According to scalar-relativistic PBE0, the selenium–rhodium neutral-atom pair in isolation (lowest state identified, atoms colliding head-on, vs. initial relative kinetic energy) (remark: not checked against measurements) has a classical turning point at 1000 eV of 0.636 angstrom and a classical turning point at 3000 eV of 0.4591 angstrom.